Within r2SCAN+rVV10, a (310)-oriented Ir4Ba3Ge4 surface (space group I-43m, No. 217) is found to have a surface energy per unit area of 1.2 J m-2.

Within r2SCAN+D4, a (11-1)-oriented CdI surface (space group P2_1/m, No. 11) is found to have a surface energy per unit area of 0.2 J m-2.

a (001)-oriented tetragonal zirconium trialuminide surface was studied in r2SCAN meta-GGA, where its surface energy per unit area equals 1.7 J m-2.

Within r2SCAN meta-GGA, a (01-12)-oriented AlZrPd2 surface (space group R-3m, No. 166) is found to have a surface energy per unit area of 1.9 J m-2.

Within r2SCAN+rVV10, the (011) surface plane of BaNH (barium imide) (space group Pnma, No. 62) is found to have a surface energy per unit area of 0.6 J m-2.

The (001) surface of TiOBr2 (space group C2) was studied in r2SCAN+rVV10, where its surface energy per unit area equals 0.1 J m-2.

Within GGA-PBE, a (11-20)-oriented Ru3LaB2 surface (space group P6/mmm, No. 191) is found to have a surface energy per unit area of 2.0 J m-2.

a (211)-oriented B2 IrHf surface (space group Pm-3m, No. 221) was studied in GGA-PBE, where its surface energy per unit area equals 1.5 J m-2.

Within r2SCAN meta-GGA, a (001)-oriented Pd2AcSi2 surface (space group I4/mmm, No. 139) is found to have a surface energy per unit area of 1.4 J m-2.

Within r2SCAN+rVV10, a (111)-oriented OsLa2Li surface (space group Fm-3m, No. 225) (remark: perhaps lowered by a distortion) is found to have a surface energy per unit area of 0.7 J m-2.

The (105) surface of Th2SbN2 (space group I4/mmm) was studied in r2SCAN+rVV10, where its surface energy per unit area equals 1.2 J m-2.

a (311)-oriented NaCl-type rhodium monohydride surface was studied in r2SCAN meta-GGA, where its surface energy per unit area equals 1.5 J m-2.

Within r2SCAN meta-GGA, the (111) surface of LuYPd2 (space group Fm-3m) is found to have a surface energy per unit area of 1.3 J m-2.

Within GGA-PBE, the (10-12) surface of ScAuSi (space group P-6m2) is found to have a surface energy per unit area of 1.3 J m-2.

The (111) surface of Pt2CuGa (space group P4/mmm) was studied in r2SCAN meta-GGA, where its surface energy per unit area equals 1.5 J m-2.

Within r2SCAN+rVV10, a (001)-oriented Ni2KGe2 surface (space group I4/mmm, No. 139) (non-spin-polarized) is found to have a surface energy per unit area of 0.5 J m-2.

The (310) surface plane of W (wolfram) (space group Im-3m, No. 229) was studied in GGA-PBE, where its surface energy per unit area equals 3.8 J m-2. When W (Im-3m) is measured, the mean surface energy is 2.9 J/m² (crystal-vapour).

Within r2SCAN+rVV10, a (001)-oriented Pt5CaCsSb2 surface (space group P4/mmm, No. 123) is found to have a surface energy per unit area of 0.4 J m-2.

a (0001)-oriented Zr4NaSe5 surface (space group R3m, No. 160) was studied in r2SCAN meta-GGA, where its surface energy per unit area equals 0.7 J m-2.

The (010) surface of Cs2CuAuS2 (space group C2/m) was studied in r2SCAN+rVV10, where its surface energy per unit area equals 0.3 J m-2.

Within r2SCAN meta-GGA, a (001)-oriented Ta3Sr2Li2O10 surface (space group I4/mmm, No. 139) (same facet, different termination) is found to have a surface energy per unit area of 1.4 J m-2.

a (121)-oriented Ag2Ca surface (space group Imma, No. 74) was studied in r2SCAN meta-GGA, where its surface energy per unit area equals 0.7 J m-2.

a (10-2)-oriented PbGeS2 surface (space group P2_1, No. 4) was studied in r2SCAN+rVV10, where its surface energy per unit area equals 0.4 J m-2.

a (100)-oriented NaCl-type zirconium monophosphide surface was studied in r2SCAN+rVV10, where its surface energy per unit area equals 1.0 J m-2.

a (110)-oriented Pd6K2Sb surface (space group C2/m, No. 12) was studied in r2SCAN meta-GGA, where its surface energy per unit area equals 0.7 J m-2.

Within r2SCAN+rVV10, a (021)-oriented β-NiZrH surface (space group Cmcm, No. 63) (non-spin-polarized) is found to have a surface energy per unit area of 2.0 J m-2.

a (100)-oriented SnLa3 surface (space group I4/mmm, No. 139) was studied in GGA-PBE, where its surface energy per unit area equals 0.8 J m-2.

a (0001)-oriented Th3CsAs4 surface (space group R-3m, No. 166) was studied in r2SCAN meta-GGA, where its surface energy per unit area equals 0.4 J m-2.

The (10-10) surface of Ca2IrBe (space group P-3m1) was studied in r2SCAN meta-GGA, where its surface energy per unit area equals 0.7 J m-2.

a (111)-oriented CrB-type yttrium monosilicide surface (space group Cmcm, No. 63) was studied in GGA-PBE, where its surface energy per unit area equals 1.1 J m-2.

a (0001)-oriented Pt2K surface (space group P6/mmm, No. 191) (same facet, different termination) was studied in GGA-PBE, where its surface energy per unit area equals 0.6 J m-2.

a (0001)-oriented RuRa2H6 surface (space group P-3m1, No. 164) was studied in r2SCAN+rVV10, where its surface energy per unit area equals 0.3 J m-2.